Computed values

[MACE-MPA-0 (machine-learned potential)] Mn₂OsSi in Pmmm, no. 47, +2.4% biaxial strain in the (100) plane, other dimensions held: elastic strain energy = 17.55 meV atom⁻¹, average in-plane stress (tensile positive) = 9.183 GPa
[DFT-LDA] Sb₃AsNb₄O₁₆ in P1, no. 1: calculated E_gap = 2.24 eV
[DFT (PBEsol)] calcium metaplumbate (CaPbO₃) in C2/m, no. 12: ΔHf = -1.77 eV/atom
[r2SCAN meta-GGA] RbMgAuSe₂ in Cmme, no. 67 (remark: doubtful): mh* (harmonic average over directions) = 0.601 m_e
[r2SCAN meta-GGA] AuAg₃ in P-6m2, no. 187: electron-phonon resistivity at 300 K = 2.7 μΩ cm
[r2SCAN meta-GGA] La₂OS₂ in Ibam, no. 72: calculated E_gap = 1.45 eV
[SevenNet-l3i5 (machine-learned potential)] TiCo2Pt in P4/mmm, -2.25% biaxial strain in the (001) plane: lowest zone-center optical phonon frequency (negative if imaginary) = -47.91 cm⁻¹
[DFT (PBEsol)] elemental gallium (Ga) in Cmcm, no. 63: calculated E_gap = 0.00 eV; vs expt.: Ga (phase not stated): band gap 0 eV (a metal, no gap)
[r2SCAN meta-GGA] lithium hexahydridoplatinate(IV) (Li₂PtH₆) in Fm-3m, no. 225, +1.2% biaxial strain in the (001) plane: lowest zone-center optical phonon frequency (negative if imaginary) = -73.01 cm⁻¹, direction-averaged optical dielectric constant = 3.801, zero-frequency electronic refractive index (directional average) = 1.950, optical birefringence (extraordinary minus ordinary) = 0.000
[DFT-LDA] iron disilicide (FeSi₂) in Fm-3m, no. 225, +3.6% biaxial strain in the (001) plane (remark: without LO-TO splitting): maximum zone-center phonon frequency (no LO-TO splitting) = 365 cm⁻¹
[rev-vdW-DF2] Pd6Te3Se in R3: calculated E_gap = 0.00 eV
[DFT-LDA] HfRuCoAl in F-43m: lowest zone-center optical phonon frequency (negative if imaginary) = 205.1 cm⁻¹
[r2SCAN meta-GGA] LiGaSeS in I2₁2₁2₁, no. 24, +1.5% biaxial strain in the (001) plane: elastic strain energy = 1.262 meV atom⁻¹, average in-plane stress (tensile positive) = 0.611 GPa
[vdW-DF] Ga5Al3N8 in R3m (remark: doubtful: it includes the strain energy of another functional's geometry): ΔHf = -0.97 eV/atom
[evGW@r²SCAN] AuGaS₂ in I-42d, no. 122: calculated direct band gap = 0.939 eV
[SevenNet-l3i5+D3(BJ) (machine-learned potential)] GdFClI in R3m: isotropic shear modulus μ (Hill approximation) = 11.43 GPa, Young's modulus (Voigt–Reuss–Hill average) = 29.46 GPa, elastic constant C11 = 80.54 GPa, elastic constant C12 = 39.78 GPa, elastic constant C13 = 3.37 GPa, elastic constant C33 = 19.72 GPa
[DFT (PBEsol)] Mo3Si4C7 in R3m: ΔHf = 0.15 eV/atom
[HSE06 hybrid DFT] HfSn3O8 in I-42m: calculated E_gap = 3.52 eV
[PBEsol+SOC] V₃CuN in Pm-3m, no. 221, on the lattice of Co3CuN: electronic DOS in a window of about ±0.2 eV centered on the Fermi energy = 0.881 states/eV per atom
[DFT (PBEsol)] LiAgTa₂Se₆ in R3, no. 146: mh* (harmonic average over directions) = 0.497 m_e, isotropic shear modulus μ (Hill approximation) = 18.39 GPa, Young's modulus (Voigt–Reuss–Hill average) = 50.15 GPa, elastic constant C11 = 89.71 GPa, elastic constant C12 = 46.40 GPa
[r²SCAN+D3(BJ)] HfSn₂O₆ in R-3, no. 148, at 2 GPa: lowest zone-center optical phonon frequency (negative if imaginary) = 42.47 cm⁻¹
[r2SCAN meta-GGA] ordered In₀.₅Ga₀.₅P₀.₂₅Sb₀.₇₅ in Cm, no. 8, at 1.5 GPa (remark: without LO-TO splitting): maximum zone-center phonon frequency (no LO-TO splitting) = 342 cm⁻¹
[PET-OMat-S+D3(BJ) (machine-learned potential)] 2H-WSe2 in P63/mmc, +2.25% biaxial strain in the (0001) plane, other dimensions held: elastic strain energy = 13.94 meV atom⁻¹, average in-plane stress (tensile positive) = 4.745 GPa
[rMS-RPBEl] Li₂ScBiTe₄ in P2/m, no. 10: average volume per atom = 28.5 Å^3/atom
[optB86b-vdW] PdMn₃B₂ in Fmm2, no. 42 (remark: doubtful: it includes the strain energy of another functional's geometry): ΔHf = -0.09 eV/atom
[r2SCAN meta-GGA] LaLuZrGa₂ in I-4m2, no. 119, at 2 GPa: relative volume variation = -2.695 %
[WC] ScPtAs in F-43m: ΔHf = -1.14 eV/atom
[DFT-LDA] W₃Se₄Te₂ in P-3m1, no. 164: electronic DOS in a window of about ±0.2 eV centered on the Fermi energy = 0.314 states/eV per atom
[revTPSS] HfMoZn4 in F-43m: ΔHf = -0.21 eV/atom
[SCAN+rVV10] ordered Cd₀.₅Hg₀.₂₅Zn₀.₂₅Se₀.₇₅S₀.₂₅ in Pmm2, no. 25, +1.2% biaxial strain in the (001) plane: elastic strain energy = 1.065 meV atom⁻¹, average in-plane stress (tensile positive) = 0.566 GPa
[DFT-LDA] ordered Ti₂Sn₀.₅Ge₀.₅AsTe₂ in I-42m, no. 121, at 4.5 GPa: electronic DOS in a window of about ±0.4 eV centered on the Fermi energy = 0.481 states/eV per atom
[DFT (PBEsol)] VAg in Pmma, no. 51: lowest zone-center optical phonon frequency (negative if imaginary) = 79.97 cm⁻¹, total EPC strength λ = 0.408, 300 K electron mean free path = 3.697 nm